Calculated properties

When an O atom (bonded to 1 In and 2 Zn; 3.72 Å from the defect) at interstitial H (charge -1; as a hydroxyl; nearest metals Zn at 2.2 Å, In at 2.6 Å, Ga at 2.6 Å, In at 2.7 Å and In at 2.8 Å) in amorphous InGaZnO4 quenched at 3 K/ps is calculated with HSE06 on r²SCAN geometries (remark: such values missed their lab check; a learned potential made the glass; metals trap two of the electrons, and in HSE06 such forms are almost never as stable as charge +1; includes a lasting rearrangement of the glass), the NQCC C_Q for ¹⁷O is -4.83 MHz.